Calculated properties

formula & system & method & remark & result \\
\hline
hydroxylated monoclinic HfO$_2$($\bar{1}$11) surface (2.3 terminal OH/nm², 2.3 bridging OH/nm²) & C atom (bonded to 3 H and Al) of intact adsorbed AlHMe2, coverage 0.76 per nm² & r2SCAN ΔSCF on r2SCAN+rVV10 geometries & its lab check passed, but had no case like this; a bond of the surface opens & C 1s BE (vs. E$_{vac}$ of the adsorbate-free surface, one-point calibration to experiment) 287.74 eV \\
amorphous InGaZnO4 with 6.9 OH per nm² & C atom (bonded to 2 H and 2 C) of intact adsorbed (3-dimethylaminopropyl)dimethylindium, coverage 0.86 per nm² & HSE06 ΔSCF on r2SCAN+rVV10 geometries & its lab check passed, but had no case like this; one small patch, and a learned potential made the glass; the surface is metastable, as it has a lower form; partly dissociated, with a bond stretched by over 18%; a bond of the surface opens & C 1s BE (vs. E$_{vac}$ of the adsorbate-free surface, one-point calibration to experiment) 289.59 eV \\
Ru(0001) with a quarter monolayer of atomic oxygen adsorbed at hcp hollows in a (2×2) arrangement & C atom (bonded to H, 2 C and Mo; one of 2 alike) of intact adsorbed Mo(C6H6)2, coverage 0.99 per nm² & RPBE ΔSCF on r2SCAN+rVV10 geometries & its lab check passed, but had no case like this; partly dissociated, with a bond stretched by over 18%; at best metastable, as a reacted form is lower; a bond of the surface opens & BE(C 1s) relative to the Fermi edge with single-line experimental calibration 283.89 eV \\
bare β-Ga2O3(010) & C atom (bonded to 3 H and O) of intact adsorbed MeOH, coverage 0.73 per nm² & HSE06 ΔSCF on r2SCAN+rVV10 geometries & its lab check passed, but had no case like this; the surface is metastable, as it has a lower form & C 1s BE (vs. E$_{vac}$ of the adsorbate-free surface, one-point calibration to experiment) 292.68 eV \\
hydroxylated α-cristobalite SiO$_2$(101) (single silanols, 4.9 OH/nm²) & C atom (in C12H31GaN3; bonded to 3 H and C; C-C 1.51 Å) of reacted Ga(NEt2)3 (turned into C12H31GaN3 (with H from the slab, on O)), coverage 0.61 per nm² & HSE06 ΔSCF on r2SCAN+rVV10 geometries & its lab check passed, but had no case like this; other products may be lower & C 1s BE (vs. E$_{vac}$ of the adsorbate-free surface, one-point calibration to experiment) 291.18 eV \\
bare Cu(111) & C atom (bonded to 2 H and 2 C) of intact adsorbed (3-aminopropyl)triethoxysilane, coverage 0.67 per nm² & PBEsol ΔSCF on r2SCAN+rVV10 geometries & its lab check passed, but had no case like this & BE(C 1s) relative to the Fermi edge with single-line experimental calibration 284.86 eV \\
hydroxyl-terminated α-Al$_2$O$_3$(0001) at a bridging OH coverage of 15.3 nm⁻² & C atom (in a molecule with no bond to the surface; bonded to 2 H and 2 C; one of 2 alike) of intact adsorbed trimethyl(pyrrolidino)silane, coverage 0.73 per nm² & HSE06 ΔSCF on r2SCAN+rVV10 geometries & its lab check passed, but had no case like this & C 1s BE (vs. E$_{vac}$ of the adsorbate-free surface, one-point calibration to experiment) 289.52 eV \\
pristine bixbyite-type Y$_2$O$_3$(111) & C atom (in C5HF6O2; bonded to H and 2 C) of reacted hexafluoroacetylacetone (enol) (split into C5HF6O2 (on Y) and H (on O)), coverage 0.52 per nm² & r2SCAN ΔSCF on r2SCAN+rVV10 geometries & its lab check passed, but had no case like this; other products may be lower; less sure, as electrons probably drifted into a level that the hole pulls down & C 1s BE (vs. E$_{vac}$ of the adsorbate-free surface, one-point calibration to experiment) 290.37 eV \\